Compound & Symmetry & Case & Theory & Remark & Density of states within about 0.2 eV of the Fermi energy [states/eV per atom] \\
\hline
Au-Cu-Sn compound AuCuSn$_{2}$ & Pnnm & (001) surface plane, 8.6 Å film & DFT-PBEsol & - & 0.363 \\
titanium chromium phosphide TiCrP & P$\bar{6}$2m & (10$\bar{1}$0) surface plane, 11.1 Å film & DFT-r2SCAN & doubtful & 0.708 \\
ZrCuSiAs(100) slab & P4/nmm & 7.3 Å film & DFT-PBE & - & 0.512 \\
Janus PtSSe & P3m1 & two-dimensional crystal, 4 layers & DFT-PBE & doubtful & 0.147 \\